Crystal  System  Functional  Remark  new O–Hf bond length in the product [Å]  new H–O bond length in the product [Å]
bare amorphous HfO2 surface  ligand transfer O* + Hacac → O-H* + acac*, which hands acac to a top Hf atom (originally bonded to 5 O), surface area of 1.19 nm² per cell  r2SCAN+rVV10  one patch of a glass that a learned potential made  2.13  0.96